First-principles data

CeRhSn₂ (Cmcm) by r²SCAN => partial DOS of Ce 5d states at E_F per eV and Ce atom 0.45, partial DOS of Ce 4f states at E_F per eV and Ce atom 0.62, partial DOS of Rh 4d states at E_F per eV and Rh atom 0.34, partial DOS of Sn 5s states at E_F per eV and Sn atom 0.027, partial DOS of Sn 5p states at E_F per eV and Sn atom 0.23
Ti2Ni21B6 (Fm-3m) by r²SCAN => partial DOS of Ti 3d states at E_F per eV and Ti atom 0.67, partial DOS of Ni 3d states at E_F per eV and Ni atom 0.71, partial DOS of B 2p states at E_F per eV and B atom 0.25
AuRhSnSe₃ (Cmcm) by r²SCAN => partial DOS of Au 5d states at E_F per eV and Au atom 0.21, partial DOS of Rh 4d states at E_F per eV and Rh atom 0.52, partial DOS of Sn 5s states at E_F per eV and Sn atom 0.15, partial DOS of Sn 5p states at E_F per eV and Sn atom 0.18, partial DOS of Se 4p states at E_F per eV and Se atom 0.34
Y3Ni2Zn (P4/mmm) by r²SCAN => partial DOS of Y 4d states at E_F per eV and Y atom 0.65, partial DOS of Ni 3d states at E_F per eV and Ni atom 0.54, partial DOS of Zn 3d states at E_F per eV and Zn atom 0.012